KC2O2 (space group C2/m) (on the lattice of RbC2O2) was studied in TASK, where its calculated E_g (direct) equals 3.475 eV.
Y2Ir6B (space group Fm-3m) was studied in vdW-DF, where its calculated band gap equals 0.00 eV.
Within r2SCAN, Ir5Ru3 (space group P4/mmm) (remark: doubtful) is found to have a DOS within ~0.2 eV of E_F of 0.863 states/eV per atom.
Within MACE-MPA-0 (machine-learned potential), Ta4Cr3 (space group I4/mmm) (on the lattice of Ta4Mo3) is found to have a minimum optical phonon frequency ω_min at the Γ point (imaginary modes negative) of 49.72 cm⁻¹.